Computed values

[r²SCAN+rVV10] a free-standing (111) film of 10 cation layers cut from monoclinic (P21/c) Hf0.5Zr0.5O2, Hf and Zr in alternate planes, bare (remark: not checked against measurements): interlayer spacing between cation layers 7 and 8 (numbered from the surface with the higher vacuum level) = 2.828 Å, interlayer spacing between cation layers 8 and 9 (numbered from the surface with the higher vacuum level) = 2.829 Å, interlayer spacing between cation layers 9 and 10 (numbered from the surface with the higher vacuum level) = 2.819 Å